First-principles data

formula  space group  case  theory  remark  result  experiment
orthorhombic Nb$_{9}$Ni$_{2}$Pt$_{16}$  Immm  dopants on nearby sites  DFT (PBEsol)  -  density of states N(E) averaged over approximately E$_{F}$ ± 0.4 eV 0.580 states/eV per atom; binding energy E$_{b}$ of the defect pair (negative for attraction) 0.111 eV  -
rhombohedral BaAu$_{6}$Si$_{8}$  R$\bar{3}$  neutral interstitial silicon (Si$_{\mathrm{i}}$), 30 atoms/cell  DFT (PBEsol)  -  density of states N(E) averaged over approximately E$_{F}$ ± 0.4 eV 0.312 states/eV per atom  -
hexagonal RhCo$_{7}$  P$\bar{6}$m2  iridium incorporated on the cobalt sublattice (IrCo) (site 1 of 3), 1 in every 21 substituted  r²SCAN-L  -  density of states N(E) averaged over approximately E$_{F}$ ± 0.4 eV 0.981 states/eV per atom; spin polarization near the Fermi level -42.48 %; net μ$_{spin}$ per cell 36.57 μ_B; maximum spin magnetic moment on a single atom 1.748 μ_B  -
cubic TiNiZnIn  F$\bar{4}$3m  neutral titanium-on-nickel antisite (TiNi), 32 atoms/cell  r2SCAN meta-GGA  -  density of states N(E) averaged over approximately E$_{F}$ ± 0.4 eV 0.487 states/eV per atom  -
TiRuNiAl  F-43m  Mn substituting for Ni, 1 in 8  HSE06 hybrid DFT  -  density of states N(E) averaged over approximately E$_{F}$ ± 0.4 eV 0.413 states/eV per atom  -
Ni3Fe  P4/mmm  Mn substituting for Ni (next to 12 Ni), 1 in 24  DFT (PBEsol)  -  density of states N(E) averaged over approximately E$_{F}$ ± 0.4 eV 1.186 states/eV per atom; spin polarization near the Fermi level -39.81 %; net μ$_{spin}$ per cell 37.8 μ_B; maximum spin magnetic moment on a single atom 3.128 μ_B  -
Ta2Pt9Ag  P4/mmm  neutral Pt vacancy (site 2 of 4), 24-atom cell  HSE06 hybrid DFT  -  density of states N(E) averaged over approximately E$_{F}$ ± 0.4 eV 0.289 states/eV per atom  -
tetragonal La$_{2}$AgAl$_{7}$  P$\bar{4}$m2  neutral aluminum monovacancy (VAl) (site 5 of 5), 30 atoms/cell  DFT (PBEsol)  -  density of states N(E) averaged over approximately E$_{F}$ ± 0.4 eV 0.362 states/eV per atom  -
Zr$_{3}$TaSe$_{8}$  -  phosphorus incorporated on the selenium sublattice (PSe) (site 4 of 4) in a sheet, doped with 6.25% phosphorus  r²SCAN+SOC  -  density of states N(E) averaged over approximately E$_{F}$ ± 0.4 eV 0.265 states/eV per atom  -
trigonal ordered Mg$_{0.5}$Zn$_{1.5}$Y  P$\bar{3}$m1  titanium incorporated on the yttrium sublattice (TiY) (site 3 of 3), 1 in every 12 substituted  HISS  -  density of states N(E) averaged over approximately E$_{F}$ ± 0.4 eV 0.396 states/eV per atom  -
Sn2Si4CGe5  R3  -  HSE06 hybrid DFT  -  density of states N(E) averaged over approximately E$_{F}$ ± 0.4 eV 0.043 states/eV per atom; Voigt–Reuss–Hill shear modulus 57.47 GPa; VRH Young's modulus 139.4 GPa; C$_{11}$ 160.3 GPa; C$_{12}$ 40.98 GPa; C$_{13}$ 31.90 GPa  -
tetragonal Hf$_{5}$Fe$_{2}$Au  I4/mcm  zirconium incorporated on the hafnium sublattice (ZrHf) (14-fold site), 1 in every 20 substituted  HISS  -  density of states N(E) averaged over approximately E$_{F}$ ± 0.4 eV 0.551 states/eV per atom  -
monoclinic HfZr$_{2}$TaSe$_{8}$  P2/m  neutral hafnium-on-zirconium antisite (HfZr) (site 2 of 2), 24 atoms/cell  rVV10  -  density of states N(E) averaged over approximately E$_{F}$ ± 0.4 eV 0.323 states/eV per atom  -
trigonal Mg$_{3}$Y$_{3}$PdCuAl  P3  neutral aluminum-on-yttrium antisite (AlY), 27 atoms/cell  r2SCAN meta-GGA  -  density of states N(E) averaged over approximately E$_{F}$ ± 0.4 eV 0.623 states/eV per atom  -
tetragonal CaCuO$_{2}$  P4/mmm  nickel incorporated on the copper sublattice (NiCu), 1 in every 8 substituted  r2SCAN meta-GGA  doubtful: the cells may be in different spin or electronic states, so their differences needn't come from the stated change  density of states N(E) averaged over approximately E$_{F}$ ± 0.4 eV 0.166 states/eV per atom  -
Zr2InAl  I-4m2  Cd substituting for In, 20% Cd  DFT-LDA  -  density of states N(E) averaged over approximately E$_{F}$ ± 0.4 eV 0.700 states/eV per atom  -
hexagonal Ti$_{3}$Co$_{2}$Au$_{3}$  P$\bar{6}$2m  copper incorporated on the gold sublattice (CuAu), 1 in every 9 substituted  optB88-vdW  -  density of states N(E) averaged over approximately E$_{F}$ ± 0.4 eV 0.727 states/eV per atom  -
Ti2Ta5  I4/mmm  neutral Ta vacancy (next to 13 Ta and 1 Ti), 35-atom cell  HSE06 hybrid DFT  -  density of states N(E) averaged over approximately E$_{F}$ ± 0.4 eV 1.032 states/eV per atom  -
tetragonal K$_{2}$TiSnO$_{6}$  P4mm  -  HSE06 hybrid DFT  -  density of states N(E) averaged over approximately E$_{F}$ ± 0.4 eV 0.105 states/eV per atom; spin polarization near the Fermi level -80.14 %; maximum spin magnetic moment on a single atom 0.551 μ_B  -
Pt2PdZn4  I4/mmm  Ag substituting for Zn, 1 in 16  r2SCAN meta-GGA  -  density of states N(E) averaged over approximately E$_{F}$ ± 0.4 eV 0.267 states/eV per atom  -
tetragonal Lu$_{2}$NiGa  P4/mmm  -  DFT-LDA  -  density of states N(E) averaged over approximately E$_{F}$ ± 0.4 eV 0.557 states/eV per atom  -
ScCo3B2  P6/mmm  Mg substituting for Sc, 1 in 6  r2SCAN meta-GGA  -  density of states N(E) averaged over approximately E$_{F}$ ± 0.4 eV 0.556 states/eV per atom  -
monoclinic NbMo$_{3}$As$_{6}$  Cm  neutral niobium-on-molybdenum antisite (NbMo) (next to 6 As, 3 Mo and 2 Nb), 30 atoms/cell  optB88-vdW  -  density of states N(E) averaged over approximately E$_{F}$ ± 0.4 eV 0.434 states/eV per atom  -
fluorite-type PtSn$_{2}$  -  magnesium incorporated on the tin sublattice (MgSn), 1 in every 16 substituted  MS2  -  density of states N(E) averaged over approximately E$_{F}$ ± 0.4 eV 0.303 states/eV per atom  -
tetragonal MgFe$_{2}$Pd$_{9}$  P4/mmm  neutral palladium-on-magnesium antisite (PdMg), 48 atoms/cell  r2SCAN meta-GGA  -  density of states N(E) averaged over approximately E$_{F}$ ± 0.4 eV 0.737 states/eV per atom; spin polarization near the Fermi level -32.10 %; net μ$_{spin}$ per cell 36.61 μ_B; maximum spin magnetic moment on a single atom 3.557 μ_B  -
tetragonal Nb$_{4}$Mo$_{3}$Cr  P4/mmm  zirconium incorporated on the niobium sublattice (ZrNb) (8-fold site), 1 in every 16 substituted  DFT (PBEsol)  -  density of states N(E) averaged over approximately E$_{F}$ ± 0.4 eV 0.827 states/eV per atom  -
L12 FePd$_{3}$  Pm$\bar{3}$m  -  r2SCAN meta-GGA  -  density of states N(E) averaged over approximately E$_{F}$ ± 0.4 eV 0.764 states/eV per atom; spin polarization near the Fermi level -45.72 %; maximum spin magnetic moment on a single atom 3.510 μ_B  ordered moment 2.7 μB (Cu3Au type, for Fe)
trigonal V$_{2}$W$_{3}$C$_{2}$N$_{3}$  P3m1  oxygen incorporated on the nitrogen sublattice (O$_{\mathrm{N}}$) (next to 6 W), 1 in every 12 substituted  HSE06 hybrid DFT  -  density of states N(E) averaged over approximately E$_{F}$ ± 0.4 eV 0.224 states/eV per atom  -
Y8CN3  R-3m  -  optB88-vdW  -  density of states N(E) averaged over approximately E$_{F}$ ± 0.4 eV 0.787 states/eV per atom  -
orthorhombic Ni$_{5}$Si$_{2}$  Cccm  neutral nickel monovacancy (VNi) (12-fold site), 28 atoms/cell  r²SCAN+rVV10  -  density of states N(E) averaged over approximately E$_{F}$ ± 0.4 eV 0.543 states/eV per atom  -
Ta3Nb2Au  P4/mmm  neutral Nb-on-Au antisite, 24-atom cell  HISS  -  density of states N(E) averaged over approximately E$_{F}$ ± 0.4 eV 0.714 states/eV per atom  -
Ca6Sc2Cu5Au3  I4mm  -  r2SCAN meta-GGA  -  density of states N(E) averaged over approximately E$_{F}$ ± 0.4 eV 0.650 states/eV per atom; ΔE$_{mix}$ vs. P4/mmm Ca$_{3}$ScAu$_{4}$ and P4/mmm Ca$_{3}$ScCu$_{4}$ -0.461 meV atom⁻¹  -